Calculated properties

Calculations on thermal ALD growth of Mo on the Mo(110) surface by alternating (C5H5)2MoH2 and (CH3)2NNH2 pulses (doses: 10 Pa for 2 s then 100 Pa for 10 s, with 5 s purges) with a mean-field microkinetic model on RPBE//rev-vdW-DF2 (worse than guessing on published processes) (remark: this model missed its lab check; the model has no sink for the precursor's carbon, so any that stays limits growth; no growth of Mo, with solid C favoured; that may be false, as this functional puts deposition too far uphill) yield a net Mo GPC at 100 °C of 0.00 atoms/nm², a net Mo GPC at 200 °C of 0.00 atoms/nm², a net Mo GPC at 300 °C of 0.00 atoms/nm² and a net Mo GPC at 400 °C of 0.00 atoms/nm².
Calculations on a Sn–O defect pair (Sn_In–O_i) in bixbyite diindium trioxide (charge -1, on the In site with 6 O at 2.13 to 2.23 Å, atom: O with 1 Sn at 2.06 Å, 3 In at 2.15 to 2.31 Å and 6 O at 2.49 to 2.65 Å, part of the defect) with PBEsol ΔSCF on r²SCAN geometries (remark: such values missed their lab check) yield a ΔE_B(O 1s) relative to the perfect crystal of -1.31 eV.
Calculations on the Wulff shape of antipolar orthorhombic (Pbca) HfO2 (long axis a, with water at a chemical potential of -1.5 eV from a free molecule's energy at 0 K, built from the faces (001), (010), (011), (100), (201), (210), (211)) with r²SCAN+rVV10 (remark: not checked against measurements) yield an area share of the (210) faces of 0.0 %.
With HSE06//r²SCAN+rVV10, we obtain for InGaZnO4 (amorphous, OH-terminated, rearranged) with Br substituted for OH at an areal density of 6.9 nm⁻² (simulation cell with a 1.16 nm² cross-section parallel to the surface) (remark: a rebuilt layer, which a real surface needn't reach; one patch of a glass that a learned potential made) a VBM of the upper half of the slab vs. vacuum of -7.71 eV and a conduction band edge of the slab's upper half on the absolute (vacuum) scale of -5.10 eV.
Calculations on an Ga atom dissolved interstitially in amorphous AlN (averaged over the lowest-energy site in each cell) with r²SCAN (remark: not checked against measurements; a learned potential made the glass) yield a (+3/+1) defect level above the top of the valence band of 0.82 eV.
Calculations on the etch step CH2F2(g) → CH2F (on 1 O and 1 Ti) + F (on 1 Ti) (CH2F2 breaking its C-F bond) on bare r-TiO2(110) (r = rutile) (simulation cell with a 1.15 nm² cross-section parallel to the surface) with transition-state theory on HSE06-D3(BJ)//r²SCAN+rVV10 (remark: not checked against measurements; sensitive to the slab's thickness) yield a log10 of the rate per vacant site in s⁻¹ for barrier crossing from the gas phase, 1 Torr and 25 °C of -16.1, a log10 of the rate per vacant site in s⁻¹ for barrier crossing from the gas phase, 1 Torr and 250 °C of -8.6, a log10 of the rate per vacant site in s⁻¹ for barrier crossing from the gas phase, 1 Torr and 600 °C of -4.4, a base-10 logarithm of the forward rate constant in s⁻¹ at 25 °C, with the adsorbed state as the initial state of -14.4, a base-10 logarithm of the forward rate constant in s⁻¹ at 250 °C, with the adsorbed state as the initial state of -2.8 and a base-10 logarithm of the forward rate constant in s⁻¹ at 600 °C, with the adsorbed state as the initial state of 3.5.
Calculations on the reaction C3H9OSi* + H* → C3H10OSi at a full inhibitor layer of hexamethyldisilazane (bound by SiMe3(NHSiMe3) + H* → SiC3H9* + SiC3H11N; 0.7 per nm²) on model SiOCH: methylated a-SiO2, 2.8 Si-CH3 nm⁻², 1.4 OH nm⁻² (cell footprint 1.45 nm²) with ωB97M-V//r²SCAN+rVV10 (remark: r2SCAN+rVV10 missed its lab check on layers' densities and losses; from a constrained structure, not a true saddle; one patch of a glass that a learned potential made; the products lie above the transition state; the saddle may be that of another motion; the slab may have a lower form) yield an activation energy of 5.59 eV.
Calculations on a Sc substitutional on C (Sc_C) in 3C-carborundum (1E20 defects/cm3 of charge +1, Sc shifted off its lattice site (interstitial-like, adjacent vacancy), phonon scattering by carriers not included) with r²SCAN + T-matrix and Boltzmann transport (remark: this method missed its lab check on dopants that give free carriers; the defect's scattering is probably a little low; may not be converged in the phonon mesh) yield a 300 K lattice thermal conductivity with phonon MFPs boundary-limited to 20 nm of 24.0 W/m·K, a 300 K lattice thermal conductivity with phonon MFPs boundary-limited to 100 nm of 45.4 W/m·K and a 300 K lattice thermal conductivity with phonon MFPs boundary-limited to 1000 nm of 77.6 W/m·K.